With GFN1-xTB (tight binding), we obtain for As substituting for Si (site 5 of 8) in Ge3Si8C (space group P3m1) (1 in 32) a calculated largest spacing between adjacent energy levels near the Fermi level of 0.324 eV and a calculated electronic gap between occupied and empty levels of 0.000 eV.
With DFT (r2SCAN), we obtain for CaRuO4 (space group I41) a calculated largest spacing between adjacent energy levels near the Fermi level of 1.221 eV and a calculated electronic gap between occupied and empty levels of 0.745 eV.
Calculations on neutral Li at an interstitial site in AlGa3P2As2 (space group Pm) (cell size N_atoms = 32) with WC yield a calculated largest spacing between adjacent energy levels near the Fermi level of 1.280 eV and a calculated electronic gap between occupied and empty levels of 0.000 eV.
With hybrid DFT (HSE06), we obtain for Sn at the Ga position (site 1 of 2) in GaSc3O6 (space group R-3) (1 out of 4) a calculated largest spacing between adjacent energy levels near the Fermi level of 6.165 eV and a calculated electronic gap between occupied and empty levels of 0.000 eV.
With DFT-PBEsol, we obtain for Bi at the Hg position in HgCu2SiS4 (space group Pmn21) (1 out of 4) (remark: doubtful: a missing or small moment may come from starting with too little spin, or none) a calculated largest spacing between adjacent energy levels near the Fermi level of 0.686 eV and a calculated electronic gap between occupied and empty levels of 0.000 eV.
With TASK, we obtain for I substituting for S in Cu2ZnSnS4 (space group I-4) (25% I) a calculated largest spacing between adjacent energy levels near the Fermi level of 0.998 eV and a calculated electronic gap between occupied and empty levels of 0.000 eV.
Calculations on Ru at the Te position in InSiTe3 (space group P-31m) (doped with 5.56% ruthenium) with MS0 yield a calculated largest spacing between adjacent energy levels near the Fermi level of 0.241 eV and a calculated electronic gap between occupied and empty levels of 0.000 eV.
Calculations on Si3CGe2 (space group C2221) with hybrid DFT (HSE06) yield a calculated largest spacing between adjacent energy levels near the Fermi level of 0.900 eV and a calculated electronic gap between occupied and empty levels of 0.900 eV.
With hybrid DFT (HSE06), we obtain for a neutral In-on-Al antisite (site 1 of 4) in InAl2Sb3 (space group Pm) (48-atom cell) a calculated largest spacing between adjacent energy levels near the Fermi level of 1.474 eV and a calculated electronic gap between occupied and empty levels of 1.474 eV.
With mBEEF, we obtain for a neutral Bi vacancy (site 2 of 3) in Bi4MgO8 (space group P-1) (cell size N_atoms = 26) a calculated largest spacing between adjacent energy levels near the Fermi level of 0.289 eV and a calculated electronic gap between occupied and empty levels of 0.000 eV.
With DFT (r2SCAN), we obtain for GaAl4P2As3 (space group R3m) a calculated largest spacing between adjacent energy levels near the Fermi level of 1.587 eV and a calculated electronic gap between occupied and empty levels of 1.587 eV.
Calculations on a neutral S vacancy (site 1 of 3) in Ag2SbBS4 (space group Pmn21) (32-atom cell) with PBE0-1/3 yield a calculated largest spacing between adjacent energy levels near the Fermi level of 2.427 eV and a calculated electronic gap between occupied and empty levels of 2.427 eV.
Calculations on Cu substituting for Cd (site 1 of 3) in MgCd3Hg3S7 (space group P1) (1 in 6) with r²SCAN-L (remark: doubtful: the moment doesn't fit the electron count, so bands are partly filled on this k-mesh) yield a calculated largest spacing between adjacent energy levels near the Fermi level of 0.529 eV and a calculated electronic gap between occupied and empty levels of 0.000 eV.
With hybrid DFT (HSE06), we obtain for Ge at the As position (site 6 of 6) in AlBAs2 (space group P1) (1 out of 24) a calculated largest spacing between adjacent energy levels near the Fermi level of 1.082 eV and a calculated electronic gap between occupied and empty levels of 0.000 eV.
With DFT-PBEsol, we obtain for Se at the O position (site 3 of 3) in brownmillerite-type Al2Ca2O5 (1 out of 20) a calculated largest spacing between adjacent energy levels near the Fermi level of 3.531 eV and a calculated electronic gap between occupied and empty levels of 3.531 eV.
Calculations on a neutral F vacancy (site 2 of 2) in Li2PbF6 (space group R3) (36-atom cell) with RS-DDH (remark: doubtful) yield a calculated largest spacing between adjacent energy levels near the Fermi level of 3.990 eV.